DFT results

1. ordered Mg0.25Zn0.75O [Pm-3m]: HSE06 volume 9.7 Å3/atom